Simulation summary

Cs2PaCl2F4 (No. 12) by r2SCAN+rVV10 shifted to the HSE06 gap → long-wavelength refractive index 1.57, electronic part of the relative permittivity (ε_el) 2.45, index of refraction n for 589 nm light 1.58, birefringence in the long-wavelength limit 0.054, birefringence (λ = 589 nm) 0.056, ν_d 64
Ge(IO3)4 (P-1) by r2SCAN+rVV10 shifted to the HSE06 gap → long-wavelength refractive index 2.08, electronic part of the relative permittivity (ε_el) 4.31, index of refraction n for 589 nm light 2.14, birefringence in the long-wavelength limit 0.177, birefringence (λ = 589 nm) 0.196, ν_d 24
Na4Ga3Si3O12Br (P-43n) by r2SCAN shifted to the HSE06 gap → long-wavelength refractive index 1.54, electronic part of the relative permittivity (ε_el) 2.36, index of refraction n for 589 nm light 1.55, ν_d 54, direct absorption edge (α = 1 μm⁻¹) 5.76 eV, calculated onset energy in excess of the band gap E_g 0.07 eV
C13H12ClCuN9S (No. 36) by r2SCAN+rVV10 shifted to the HSE06 gap → long-wavelength refractive index 1.83, electronic part of the relative permittivity (ε_el) 3.35, index of refraction n for 589 nm light 1.88, birefringence in the long-wavelength limit 0.047, birefringence (λ = 589 nm) 0.052, ν_d 24
C2H8CdN4O8Re2S2 (P-1) by r2SCAN+rVV10 shifted to the HSE06 gap → long-wavelength refractive index 1.92, electronic part of the relative permittivity (ε_el) 3.69, index of refraction n for 589 nm light 1.97, birefringence in the long-wavelength limit 0.128, birefringence (λ = 589 nm) 0.139, ν_d 25
FeUSe3 (Cmcm) by r2SCAN shifted to the HSE06 gap → long-wavelength refractive index 3.53, electronic part of the relative permittivity (ε_el) 12.5, index of refraction n for 589 nm light 4.10, birefringence in the long-wavelength limit 0.224, birefringence (λ = 589 nm) 0.644, direct absorption edge (α = 1 μm⁻¹) 1.42 eV
SrMo2O2(P2O7)2 (No. 14) by r2SCAN+U shifted to the HSE06 gap → long-wavelength refractive index 1.83, electronic part of the relative permittivity (ε_el) 3.34, index of refraction n for 589 nm light 1.87, birefringence in the long-wavelength limit 0.133, birefringence (λ = 589 nm) 0.152, ν_d 25
Tl3Er3ZrSe8 (thallium erbium zirconium selenide) (No. 166) by r2SCAN+rVV10 shifted to the HSE06 gap → long-wavelength refractive index 2.74, electronic part of the relative permittivity (ε_el) 7.52, index of refraction n for 589 nm light 3.15, birefringence in the long-wavelength limit 0.069, birefringence (λ = 589 nm) 0.060, direct absorption edge (α = 1 μm⁻¹) 2.18 eV